Calculated properties

* Fe6GeGa (P-6m2): DFT-r2SCAN magnetic moment 1.8 μ_B/atom
* K2TlSbCl6 (R3), Bi substituting for Sb, 1 in 4: RS-DDH calculated maximum gap around the Fermi energy 4.410 eV, calculated ε(lowest unoccupied) − ε(highest occupied) 4.410 eV